## 3R-Nb2CS2, 2D sheet, 1-layer-thick film
optB88-vdW results
remark: doubtful: it includes the strain energy of another functional's geometry
formation energy per atom: -1.1 eV atom⁻¹

## Mg2GeSiN4 in Pc, O substituting for N (site 3 of 4), 1 in 16
PBE results
calculated widest band gap in the vicinity of the Fermi level: 2.013 eV
calculated gap between the highest occupied and lowest unoccupied levels: 0.090 eV

## trigonal PtSn2S4Se2 in P-3m1, neutral V_Pt, 36-atom host supercell, chemical potentials taken from the elemental phases
PET-MAD-S 1.6 (machine-learned potential) results
remark: doubtful: it includes the strain energy of another functional's geometry
formation energy: 4.1 eV

## hexagonal InS in P6_3/mmc, 2D sheet, number of layers: 4
PBEsol results
ionization potential: 5.9 eV

## 2H-GaSb
PET-OMat-S+D3(BJ) (machine-learned potential) results
volume per atom: 29 A^3/atom

## monoclinic Hf3SSe5 in Cm
PET-OMat-S+D3(BJ) (machine-learned potential) results
Voigt–Reuss–Hill shear modulus: 28.11 GPa
E_VRH: 68.06 GPa

## α-SrSi2, Ge_Si, 1 out of 16
PET-MAD-S 1.6 (machine-learned potential) results
substitution energy E_sub: -0.1 eV

## tetragonal NbVO4 in I4_1md, (1 1 0) face, slab thickness = 7.0 Å
PBEsol results
calculated band gap: 0.0 eV

## tetragonal GeSiO4 in I4_1md, (1 1 0) face, slab thickness = 6.5 Å
PBE results
remark: doubtful: it includes the strain energy of another functional's geometry
surface energy: 0.8 J/m²

## orthorhombic Ge3Si2C in Imm2, (1 0 0) face, slab thickness = 5.4 Å
PBEsol results
remark: doubtful
density of states within about 0.2 eV of the Fermi energy: 0.282 states/eV per atom

## orthorhombic Mo2WNbTa2 in Cmm2
PBEsol results
density of states within about 0.4 eV of the Fermi energy: 0.681 states/eV per atom

## CsLiTeO4 in I-4
PBE results
volume per atom: 21 A^3/atom

## cubic LiNa7O4 in P-43m
SCAN results
remark: doubtful: it includes the strain energy of another functional's geometry
ΔH_mix relative to Li2O (Fm-3m) and Na2O (Fm-3m): 41.23 meV per atom

## rhombohedral FeNi in R-3m, (11-20) face, slab thickness = 3.7 Å
PBE results
magnetic moment per atom: 1.8 μ_B/atom

## monoclinic Al5PAs4 in Cm
HSE06 results
calculated widest band gap in the vicinity of the Fermi level: 2.109 eV
calculated gap between the highest occupied and lowest unoccupied levels: 2.109 eV

## Mo3TlTe3 in P63/m, (0001) surface, 11.5 Å film
PBE results
surface energy: 0.7 J/m²